{"compound": "TiMo₂Al(110) surface", "space_group": "F4̄3m, #216", "system": "11.0 Å film", "method": "r2SCAN-L", "work function [eV]": 4.44}